DFT results

Y2Te2S, sheet, on the lattice of Bi2Te2S
functional: HSE
computed minimum direct band gap: 2.276 eV